Compound, Symmetry, System, Theory, Remark, Principal ²⁷Al hyperfine value (smallest in size) [MHz], Principal ²⁷Al hyperfine value (middle in size) [MHz], Principal ²⁷Al hyperfine value (largest in size) [MHz]
aluminum nitride, -, "Pt on the Al site, charge 0, spin 3/2, about C3v symmetry, nucleus: Al with 4 N at 1.88 to 1.89 Å, 3.14 Å from the atom with the most spin, mean of 3 alike", HSE06, the isotropic part lacks core polarization, -0.14, -0.77, 0.98
alpha-Al2O3, R-3c, "Ga on Al's site next to Si on Al's site, charge 0, spin 1/2, about C3 symmetry, nucleus: Al with 6 O at 1.84 to 2.01 Å, 3.31 Å from the atom with the most spin, mean of 3 alike", HSE06, this charge is never the stable one; the isotropic part lacks core polarization, 4.20, 4.69, 6.11